With r2SCAN shifted to the HSE06 gap, we obtain for tetragonal AgK$_{3}$F$_{4}$ [I4/mmm] a refractive index at long wavelengths of 1.49, an electronic permittivity of 2.21, a refractive index at 589 nm of 1.50, a birefringence at long wavelengths of 0.012, a birefringence at 589 nm of 0.014 and a Abbe number of 61.
Calculations on tetragonal InPtTi$_{2}$ [P4/mmm] with DFT-r2SCAN yield an elastic constant (C11) of 182 GPa, an elastic constant (C12) of 140 GPa, an elastic constant (C13) of 121 GPa, an elastic constant (C33) of 205 GPa, an elastic constant (C44) of 88.3 GPa and an elastic constant (C66) of 88.8 GPa.
Calculations on monoclinic MnNaBO$_{3}$ [C2/c] with DFT-HSE06 yield a sizes of the largest moments within atomic spheres (Mn) of 4.24 μB.
Calculations on cubic Nb$_{3}$CaBa$_{4}$O$_{12}$ [Im$\bar{3}$m] with DFT-r2SCAN yield a hydrostatic bulk modulus of 148 GPa.